{"formula": "Ag3Hg2In3Te8", "sg": "P-4", "xc": "r2SCAN+rVV10", "density [g/cm³]": 6.43, "energy above competing phases [meV/atom]": 3, "cohesive energy [eV/atom]": 2.72}
{"formula": "Na₃Mn₄Te₆", "sg": "#12", "expt.": "density 3.952 g/cm³ (single crystal, X-ray density, single-crystal X-ray diffraction)", "xc": "r²SCAN", "density [g/cm³]": 4.44, "energy above competing phases [meV/atom]": 42, "cohesive energy [eV/atom]": 3.04, "states at Fermi level [per eV per atom]": 0.30}
{"formula": "NaCd₂", "sg": "#191", "xc": "GGA-PBEsol", "density [g/cm³]": 5.96, "energy above competing phases [meV/atom]": 25, "states at Fermi level [per eV per atom]": 0.36}
{"formula": "La₃Cu₂", "sg": "#12", "xc": "r²SCAN", "density [g/cm³]": 6.53, "energy above competing phases [meV/atom]": 23, "cohesive energy [eV/atom]": 4.03, "states at Fermi level [per eV per atom]": 0.93}